Computed values

Lu6Zn23 in Fm-3m / DFT (r2SCAN) / unscreened Drude plasma energy 3.40 eV / lowest-energy plasmon 13.44 eV / plasmonic figure of merit −ε′/ε″ at 633 nm 0.24 / total solar absorptance of an opaque surface 36 % / luminous transmittance T_lum for a 10 nm thin film 17 % / average interband ε₂ between 800 and 2500 nm 49
Y3ZrNi8 in R3m / DFT (r2SCAN) / ε_1 at 633 nm -14 / Im(ε) at 633 nm 27
Zr3NbTe8 in R-3m / r2SCAN+rVV10 / DOS at the Fermi level 0.37 per eV per atom
TiCoRhZn in F-43m / DFT (r2SCAN) / ΔE_f -0.54 eV atom⁻¹